{"compound": "Al2As6In5P", "space_group": "Imm2", "system": "(001) in-plane biaxial strain of -1.5%", "method": "DFT-PBEsol", "E(ε) − E(0) [meV per atom]": 3.225, "direction-averaged in-plane stress σip (positive for tension) [GPa]": -1.321}
{"compound": "fluorite zirconia", "system": "at a pressure of 3 GPa", "method": "DFT-PBE", "electron band mass [m_e]": 0.80}